Computed values

compound & space group & case & method & electron affinity [eV] \\
\hline
Cd4Te3S & Pmn21 & (010) surface, ending in Cd over Te, from the bulk band edges & r²SCAN+rVV10 & 4.5 \\
orthorhombic SrGeOSe$_{2}$ & P2$_{1}$2$_{1}$2$_{1}$, No. 19 & (011) face, outermost layer Sr, subsurface Se, from the bulk band edges & HSE06 & 1.4 \\